| Crystal | System | Method | Remark | C_Q (e²qQ/h) of ¹⁷O [MHz] |
|---|---|---|---|---|
| melt-quenched amorphous InGaZnO4 (quench rate 270 K/ps) | O atom (bonded to 2 In and 1 Zn; 3.76 Å from the defect) at interstitial H (charge -1; as a hydroxyl; nearest metals Ga at 2.3 Å, Ga at 2.6 Å, In at 2.9 Å, Ga at 2.9 Å and Zn at 3.0 Å) | LAK on r²SCAN geometries | such values missed their lab check; a learned potential made the glass; metals trap two of the electrons, and in HSE06 such forms are almost never as stable as charge +1; includes a lasting rearrangement of the glass | 5.15 |